DFT results

| Compound | Case | Functional | Remark | ¹⁷⁷Hf A-tensor eigenvalue of smallest magnitude [MHz] | Principal component of A(¹⁷⁷Hf) with the second-largest magnitude [MHz] | ¹⁷⁷Hf A-tensor eigenvalue of largest magnitude [MHz] |
|---|---|---|---|---|---|---|
| baddeleyite-type HfO₂ | B(Hf), charge 0, spin 1/2, about C1 symmetry, nucleus: Hf with 7 O at 2.03 to 2.23 Å, 2.23 Å from the atom with the most spin | HSE06 | the isotropic part lacks core polarization | -10.1 | -10.1 | -12.2 |